First-principles data

| formula | space group | system | theory | remark | result |
|---|---|---|---|---|---|
| first transition state in the aqueous cleavage of the Si-O bond of Si(CH3)2-O in the ring Si(CH3)2O(SiH2O)3 (a cluster model of a low-k organosilicate) by HF2⁻ | - | 3 further explicit waters, etchant at 1 mol/L, associative path; at this point: Si-F forms | ωB97M-V/SMD//B3LYP-D4 | - | Wiberg bond index of the Si–O bond to the leaving group 0.57; IAO partial charge of the central Si 1.68 e; IAO atomic charge on the departing O atom -1.02 e; Wiberg bond index of the forming Si–F bond 0.22 |
| amorphous In-Ga-Zn oxide (In:Ga:Zn = 1:1:2) | - | O atom (bonded to 2 In, 1 Ga and 1 Zn; 3.20 Å from the defect) at an O vacancy with one H 4.3 Å away (charge -1; as H on metal; the missing O was bonded to 2 In and 2 Zn; the metals nearest to the vacant site are In at 1.7 Å, Zn at 1.9 Å, Zn at 2.0 Å, Zn at 2.6 Å and Zn at 3.3 Å) | HSE06 on r²SCAN geometries | such values missed their lab check; a learned potential made the glass; it may ionize in a larger cell; metals trap two of the electrons, and in HSE06 such forms are almost never as stable as charge +1; includes a lasting rearrangement of the glass | C_Q(¹⁷O) 2.35 MHz |
| Cu | Fm-3m | cleavage through a sheet of Ag on Cu sites in the (100) plane, 3.92 Ag per nm² or 1 per 4 primitive cells of the plane, neutral cell, cut between atomic planes 1.79 Å apart | RPBE on rescaled r²SCAN geometries | not checked against measurements | change in work of separation per Ag solute atom vs. the undoped crystal, without surface relaxation -0.43 eV; ideal cleavage strength (rigid separation, estimated at the opening where the r2SCAN stress peaks) 16.7 GPa; relative shift of the maximum traction from the pure-crystal value, estimated at the opening of maximum traction in r2SCAN -8.7 % |
| monoclinic HfO2 | P21/c | S on O's site next to interstitial H, in its lowest form at each charge | DD-r²SCAN | not checked against measurements | ΔV_rel (q = +3, E_F = E_V) 8.0 Å^3; relaxation volume for q = +3, E_F at the CBM 11.8 Å^3; ∂E^f/∂ε_biax, (001) plane, tensile ε > 0, q = +3, E_F = VBM -219 meV/%; slope of defect formation energy vs. tensile strain, uniaxial stress along [100], charge +3, Fermi level at the valence band edge 10 meV/% |
| Si0.5Ge0.5(100)-(2×1), with one Cl on each dimer atom | - | etch step H(g) → H (on the site's own Ge), with the surface's Ge-Si and Ge-Cl parted, and Si-Cl formed (the first reaction of H• near the Ge-Si back bond of (*Si)GeCl3; once the site has reacted with 2 Cl2), at a site where one Ge atom starts bonded to Cl at 2.17, Cl at 2.17, Cl at 2.17, Si at 2.52 Å, 1.22 nm² cell | HSE06-D3(BJ)//r²SCAN+rVV10 | this method missed its lab check on barriers; another bond may react more easily; includes the strain of a crowded layer; one random arrangement of the alloy; semilocal DFT tends to lower or remove radicals' barriers; the path was followed in a higher electronic state | E(TS) − E(adsorbed state) 0.34 eV; energy of the transition state relative to the isolated reactants 0.32 eV; barrier height for the reverse reaction 1.92 eV; max_(i<j) (E_j − E_i) along the reaction path 0.34 eV |
| monoclinic zirconium oxide | - | (Ge_Zr + Ta_Zr) complex, lowest-energy structure taken separately for each charge | DFT (r2SCAN) | not checked against measurements | ΔV_rel (q = +1, E_F = E_V) -8.1 Å^3; relaxation volume for q = +1, E_F at the CBM -7.9 Å^3; ∂E^f/∂ε_biax, (001) plane, tensile ε > 0, q = +1, E_F = VBM 301 meV/%; slope of defect formation energy vs. tensile strain, uniaxial stress along [100], charge +1, Fermi level at the valence band edge 88 meV/% |
| vacancy-compensated Gd-doped Pca2₁ HfO2, Gd on 6.25% of cation sites and vacancies on 1.56% of O sites | - | biaxially strained (+1%) (111) film, single Hf30Gd2O63 SQS, coherent polarization reversal, O-crossing path through Pbcm (cation planes traversed) | r²SCAN+rVV10 | 4f levels left out | volume per cation site at the transition state 33.41 Å^3; computed bandgap (at the transition state) 3.89 eV |
| α-aluminium oxide | R-3c, no. 167 | point defect Ca_Al, charge +2, spin 3/2, about C3 symmetry, nucleus: Ca with 6 O at 2.16 to 2.27 Å, part of the defect, 4.12 Å from the atom with the most spin | DD-PBE0 on HSE06 geometries | the ground state is unsure; the isotropic part lacks core polarization | isotropic ⁴³Ca hyperfine coupling a -12.3 MHz; anisotropic ⁴³Ca hyperfine constant b (A∥ = a + 2b) 0.88 MHz |
| cubic BAs (boron monoarsenide) | F-43m, no. 216 | under hydrostatic tension | DFT (r2SCAN) | - | negative pressure −P at an average linear strain of 0.8% 3.18 GPa; negative pressure −P at an average linear strain of 2% 7.35 GPa; negative pressure −P at an average linear strain of 4% 12.9 GPa; negative pressure −P at an average linear strain of 6% 17.0 GPa; negative pressure −P at an average linear strain of 8% 19.9 GPa; negative pressure −P at an average linear strain of 10% 21.9 GPa |
| a-InGaZnO (In:Ga:Zn = 1:2:1) | - | Zn atom (with a share of the trapped electrons; neighbours O at 1.91, 2.16 and 2.23 Å; nearest metal Ga at 2.35 Å; 2.37 Å from the defect) at interstitial H (charge -1; as a hydroxyl; nearest metals Ga at 2.2 Å, Zn at 2.4 Å, Zn at 2.5 Å, Ga at 2.5 Å and Zn at 2.6 Å) | HSE06 ΔSCF on r²SCAN geometries | not checked against measurements; a learned potential made the glass; metals trap two of the electrons, and in HSE06 such forms are almost never as stable as charge +1; includes a lasting rearrangement of the glass; without the cell's charged background, about 0.2 eV higher per unit of positive charge | Zn 2p core-level binding energy shift relative to the Zn average in the defect-free film -0.43 eV |
| amorphous InZnO_x (In/Zn = 5/1) | - | In atom (neighbours O at 2.08, 2.09, 2.13 and 2.17 Å; H at 2.24 Å; nearest metal Zn at 3.12 Å; 2.11 Å from the defect) at an O vacancy with one H 2.3 Å away (charge 0; as H on metal; the missing O was bonded to 3 In; the metals nearest to the vacant site are In at 1.9 Å, In at 2.1 Å, In at 2.2 Å, In at 2.9 Å and In at 3.3 Å) | DFT (r2SCAN) | a learned potential made the glass; it may ionize in a larger cell; this form is never the stable one in HSE06 | s-orbital spin population in the atom's PAW sphere 0.036 electrons; p spin population ρ_p inside the atom's PAW sphere 0.035 electrons; atomic d spin population ρ_d within the PAW radius 0.010 electrons |
| interstitial-type H defect near the boundary of non-crystalline ZrO2 on non-crystalline Al2O3 | - | amorphous Al2O3 layer, 4.7 Å away from interface 2, bonded to 1 oxygen when the charge is +1 and to 2 aluminum when it is -1 | hybrid DFT (HSE06) | one site in one model; its depth differs with its charge; this method missed its lab check; includes rebonding | mass-weighted displacement ΔQ between charge states +1 and -1 8.4 amu^½ Å |
| (010) YF3 | - | reaction YBr* + F* + HBr(g) → YBr2* + HF(g) at a top Y atom (originally bonded to 8 F), in-plane supercell area: 1.66 nm2 | HSE06-D3(BJ)//r²SCAN+rVV10 | not checked against measurements | energy change on ligand uptake -0.10 eV |
| antipolar Pbca Hf0.5Zr0.5O2 (001) slab in vacuum (6 cation layers) | - | clean film at a biaxial strain of +3%, Hf planes alternating with Zr planes, indexed to a 10.0 × 5.2 × 5.1 Å bulk cell | LDA on r²SCAN+rVV10 geometries | not checked against measurements; it may have no barrier to the lower form; only metastable | surface energy (mean of both faces, relative to the equally strained crystal) 1.78 J/m2; energy difference ΔE relative to the undeformed monoclinic (P21/c) bulk crystal 675.8 meV per cation; magnitude of the vacuum-level offset between the two faces 0.14 eV |
| Zn_Si point defect close to the interface of amorphous SiO2 on amorphous InGaZnO4 | - | layer: amorphous SiO2, distance from interface 2: 2.1 Å, bonded atoms: 4 O | hybrid DFT (HSE06) | one site in one model; this method missed its lab check | Fermi contact coupling of 17O at the atom carrying the most spin, charge state -1 -86.4 MHz |
| beta-gallia | C2/m, no. 12 | (Ti_Ga + v_Ga) complex, charge +1, spin 1/2, on the Ga site with 4 O at a mean 1.84 Å and the Ga site with 4 O at a mean 1.84 Å, about C2 symmetry, nucleus: Ga with 6 O at 1.91 to 2.09 Å, 4.48 Å from the atom with the most spin, mean of 2 alike | PBEsol on HSE06 geometries | the ground state is unsure; may be spin-contaminated | nuclear quadrupole coupling constant (NQCC) of gallium-69 -12.7 MHz; spin density integrated over the atom's Voronoi cell 0.003 electrons |